Calculated properties

## clean Si(001)-2×1, band of the bend of GeH bonded to Ge and two Si (2 modes per cell) at the reacting site after the step PH3(g) → PH2* + H* (at the two atoms of one dimer (bare Ge and bare Ge)), 2.4 nm² cell
rev-vdW-DF2 results
remark: not checked against measurements; the product may have lower forms
IR band intensity per simulation cell (electric field along the surface normal): 0.3 km/mol

## amorphous SiO2 surface with 4.1 OH groups per nm², band of the Hf-N stretch of N bonded to two C and Hf (mixed with the rock of CH3 bonded to N; the higher in wavenumber of 2 such; one mode per cell) at the reacting site before the step O-H* + O-Hf(C5H5)(NMe2)2* → (O)2Hf(C5H5)(NMe2)* + HNMe2 (earlier: HfCp(NMe2)3 binds at O-H and loses NMe2 as HNMe2), 1.5 nm² supercell
r2SCAN+rVV10 results
remark: not checked against measurements; one small patch, and a learned potential made the glass
IR band intensity per simulation cell (electric field along the surface normal): 2.1 km/mol